Simulation summary

We ran RPBE on a two-dimensional crystal of scandium indium sulfide (ScInS3) (on the lattice of ScInSe3) (remark: doubtful) and found that its ionization energy is 5.56 eV. We ran WC on a sheet of GeSe (remark: doubtful) and found that its ionization energy is 6.09 eV. We ran PBEsol on a two-dimensional crystal of hafnium selenide (HfSe2) and found that its ionization energy is 5.48 eV. When a sheet of ZrTiSn2Se8 is calculated with PBEsol, the ionization energy is 5.85 eV. When a sheet of SnSe2 is calculated with r2SCAN, the ionization energy is 6.28 eV. When a sheet of InGaTe2 is calculated with revPBE (remark: doubtful), the ionization energy is 5.13 eV. We ran PBE on a sheet of HfS3 (+2.4% biaxial strain in its plane) and found that its ionization energy is 6.18 eV. When a two-dimensional crystal of hafnium sulfide (HfS2) is calculated with MS2, the ionization energy is 6.63 eV. When a two-dimensional crystal of platinum selenide (PtSe2) is calculated with PBE, the ionization energy is 5.73 eV. When a two-dimensional crystal of bismuth iodide (BiI3) is calculated with LAK, the ionization energy is 6.83 eV. When a two-dimensional crystal of Hf3S4Se2 (-1.5% biaxial strain in its plane) is calculated with WC (remark: doubtful), the ionization energy is 5.78 eV. When a two-dimensional crystal of ordered W0.5Mo0.5STe (+2% biaxial strain in its plane) is calculated with vdW-DF-cx, the ionization energy is 5.18 eV. When a two-dimensional crystal of ScTeCl is calculated with PW91, the ionization energy is 7.00 eV. When a two-dimensional crystal of molybdenum sulfide (MoS2) (+0.8% biaxial strain in its plane) is calculated with PBEsol, the ionization energy is 5.99 eV. We ran HSE06@PBE on a two-dimensional crystal of ordered Zr0.25Hf0.75S2 and found that its ionization energy is 6.98 eV. When a sheet of Bi2Te2Se (+3% biaxial strain in its plane) is calculated with WC (remark: doubtful), the ionization energy is 6.30 eV. When a two-dimensional crystal of gallium telluride (GaTe) is calculated with PBEsol, the ionization energy is 5.36 eV. We ran PBE on a sheet of ZrS2 and found that its ionization energy is 6.86 eV. We ran LDA on a two-dimensional crystal of ordered W0.5Mo0.5S2 and found that its ionization energy is 6.12 eV. We ran PBEsol on a two-dimensional crystal of ordered MoS0.5Se1.5 (+0.8% uniaxial strain along a shortest lattice vector) (remark: doubtful) and found that its ionization energy is 5.34 eV. When a two-dimensional crystal of GeSb2Se2Te2 (-2% uniaxial strain in its plane, at right angles to a shortest lattice vector) is calculated with r2SCAN (remark: doubtful), the ionization energy is 4.47 eV. We ran MS2 on a two-dimensional crystal of VAsBr (remark: doubtful) and found that its ionization energy is 4.25 eV. When a two-dimensional crystal of molybdenum selenide (MoSe2) (+2.4% uniaxial strain in its plane, at right angles to a shortest lattice vector) is calculated with rSCAN, the ionization energy is 5.65 eV. We ran RPBE on a two-dimensional crystal of ordered Cd0.5Mg0.5Cl2 (+3.2% biaxial strain in its plane) and found that its ionization energy is 8.07 eV.